Simulation summary

the gas-phase abstraction Si(CH3)4 + Cl → Si(CH2)(CH3)3 + HCl by ωB97M-V//ωB97X-D3(BJ) -> Eckart transmission coefficient for the highest-energy transition state at 100 °C 1, Eckart transmission coefficient for the highest-energy transition state at 200 °C 1, Eckart transmission coefficient for the highest-energy transition state at 300 °C 1, Eckart transmission coefficient for the highest-energy transition state at 400 °C 1
amorphous phase of Nb<sub>2</sub>O<sub>5</sub>, one H2O molecule by r²SCAN+rVV10 (remark: not checked against measurements; a learned potential made the glass; for the intact gas, which may also react with the glass; in some cells one of the path's saddles is unconfirmed, so the barrier may be too low, or a lower path may be missing, or what the saddle joins is unconfirmed, or the barrier is only a lower bound for its path, or the energy may include a settling of the glass) -> gas permeation barrier, taken as the maximum insertion energy along the easiest path through the glass with respect to the free gas (median of 5 supercells) 0.08 eV, ZPE-corrected permeation barrier (highest point on the lowest-barrier path through the glass, relative to the free gas, median of 5 cells) 0.19 eV
reaction Co(acac)3* + H* → Co(acac)2* + Hacac* on Co/Si-terminated CoSi(100) precovered with 10.2 H per nm², 1.56 nm² cell, Hacac: acetylacetone (enol), acac: acetylacetonate by harmonic transition-state theory on optB88-vdW//rev-vdW-DF2 (remark: the same calculation in rev-vdW-DF2 missed its lab check on clean surfaces' barriers; the barrier may be too low, as DFT didn't follow the whole path; DFT didn't follow the whole path; may be too fast, as any rise to the separated fragments isn't counted) -> log10 k<sub>fwd</sub> (s⁻¹ per site, unit coverages) at 200 °C -0.8, log10 k<sub>fwd</sub> (s⁻¹ per site, unit coverages) at 300 °C 1.2, log10 k<sub>fwd</sub> (s⁻¹ per site, unit coverages) at 400 °C 2.5
cubic Mo<sub>3</sub>Al intermetallic in Pm-3n, #223, titanium-on-aluminum substitution (TiAl) by RPBE on r²SCAN geometries (remark: not checked against measurements) -> heat of solution of titanium (references: bulk Ti and bulk Al) 0.83 eV